Relaxed structures from a DFT study of atomic H adsorbed on Al/Ru-terminated RuAl(110)

They can include metastable forms and reference structures, such as a clean host or a free molecule. Learned potentials proposed many of the starting structures, and made any amorphous part.

A slab (Al32HRu32), relaxed in rev-vdW-DF2 with the first 32 atoms held:
65
Lattice="10.3674 0 0 -3.4558 9.7744 0 0 0 20" pbc="T T F"
Ru 0.864 1.222 6
Al 3.456 1.222 6
Ru 6.048 1.222 6
Al 8.639 1.222 6
Al 0 3.665 6
Ru 2.592 3.665 6
Al 5.184 3.665 6
Ru 7.776 3.665 6
Ru -0.864 6.109 6
Al 1.728 6.109 6
Ru 4.32 6.109 6
Al 6.912 6.109 6
Al -1.728 8.553 6
Ru 0.864 8.553 6
Al 3.456 8.553 6
Ru 6.048 8.553 6
Al 0 0 8.116
Ru 2.592 0 8.116
Al 5.184 0 8.116
Ru 7.776 0 8.116
Ru -0.864 2.444 8.116
Al 1.728 2.444 8.116
Ru 4.32 2.444 8.116
Al 6.912 2.444 8.116
Al -1.728 4.887 8.116
Ru 0.864 4.887 8.116
Al 3.456 4.887 8.116
Ru 6.048 4.887 8.116
Ru -2.592 7.331 8.116
Al 0 7.331 8.116
Ru 2.592 7.331 8.116
Al 5.184 7.331 8.116
Ru 0.861 1.223 10.204
Al 3.454 1.222 10.215
Ru 6.046 1.223 10.208
Al 8.637 1.223 10.219
Al 0.001 3.674 10.209
Ru 2.592 3.664 10.205
Al 5.184 3.665 10.211
Ru 7.774 3.667 10.208
Ru -0.867 6.111 10.21
Al 1.727 6.109 10.241
Ru 4.321 6.109 10.205
Al 6.911 6.111 10.215
Al 3.448 8.549 10.209
Al -1.733 8.556 10.214
Ru 0.861 8.555 10.21
Ru 6.045 8.555 10.204
Ru 2.579 0.006 12.306
Al 5.168 0.009 12.334
Al 10.348 0.014 12.334
Al 1.738 2.443 12.328
Ru 4.326 2.449 12.302
Al 6.929 2.432 12.341
Ru -0.848 2.467 12.297
Al 3.459 4.885 12.313
Ru 6.044 4.88 12.302
Al 8.626 4.899 12.335
Al 5.188 7.322 12.328
Ru 7.766 7.341 12.306
Al -0.028 7.351 12.308
Ru 4.303 9.752 12.297
Ru 0.854 4.877 12.363
Ru 2.598 7.343 12.363
H 1.427 6.322 13.292

A slab (Al32HRu32), relaxed in rev-vdW-DF2 with the first 32 atoms held:
65
Lattice="10.3674 0 0 -3.4558 9.7744 0 0 0 20" pbc="T T F"
Ru 0.864 1.222 6
Al 3.456 1.222 6
Ru 6.048 1.222 6
Al 8.639 1.222 6
Al 0 3.665 6
Ru 2.592 3.665 6
Al 5.184 3.665 6
Ru 7.776 3.665 6
Ru -0.864 6.109 6
Al 1.728 6.109 6
Ru 4.32 6.109 6
Al 6.912 6.109 6
Al -1.728 8.553 6
Ru 0.864 8.553 6
Al 3.456 8.553 6
Ru 6.048 8.553 6
Al 0 0 8.116
Ru 2.592 0 8.116
Al 5.184 0 8.116
Ru 7.776 0 8.116
Ru -0.864 2.444 8.116
Al 1.728 2.444 8.116
Ru 4.32 2.444 8.116
Al 6.912 2.444 8.116
Al -1.728 4.887 8.116
Ru 0.864 4.887 8.116
Al 3.456 4.887 8.116
Ru 6.048 4.887 8.116
Ru -2.592 7.331 8.116
Al 0 7.331 8.116
Ru 2.592 7.331 8.116
Al 5.184 7.331 8.116
Ru 0.862 1.223 10.21
Al 3.457 1.222 10.241
Ru 6.05 1.22 10.205
Al 8.639 1.222 10.216
Al -0.004 3.669 10.214
Ru 2.589 3.666 10.21
Al 5.177 3.66 10.209
Ru 7.774 3.666 10.204
Ru -0.866 6.11 10.204
Al 1.726 6.108 10.216
Ru 4.318 6.11 10.208
Al 6.91 6.109 10.219
Al -1.726 8.56 10.208
Ru 0.865 8.55 10.205
Al 3.457 8.552 10.211
Ru 6.047 8.553 10.208
Al 10.354 0.012 12.335
Al 6.917 2.433 12.329
Al 1.701 2.461 12.31
Ru 9.494 2.454 12.305
Ru 0.852 4.891 12.307
Al 3.441 4.895 12.336
Ru 6.032 4.862 12.296
Al 8.621 4.901 12.334
Al 0.014 7.327 12.328
Ru 2.602 7.335 12.302
Al 5.204 7.317 12.342
Ru -2.573 7.355 12.296
Al 1.732 9.771 12.313
Ru 4.317 9.764 12.303
Ru 4.327 2.454 12.364
Ru -0.872 9.76 12.361
H 3.153 1.431 13.29
